r²SCAN+U run on Sm3FeO6 (Cmc21) finished: elastic modulus c11 = 238 GPa, elastic modulus c12 = 84.2 GPa, elastic modulus c13 = 93.2 GPa, elastic modulus c22 = 230 GPa, elastic modulus c23 = 92.8 GPa, elastic modulus c33 = 284 GPa
r²SCAN+U run on FeGeSbO6 (P4_2nm, no. 102) finished: elastic modulus c11 = 289 GPa, elastic modulus c12 = 180 GPa, elastic modulus c13 = 155 GPa, elastic modulus c33 = 483 GPa, elastic modulus c44 = 121 GPa, elastic modulus c66 = 219 GPa